anti-CdCl2-type Cs$_{2}$O(11$\bar{2}$0), 10.3 Å thick
functional: HSEsol
calculated band gap: 1.69 eV
measured: bulk Cs2O (R-3m): band gap 2.0 eV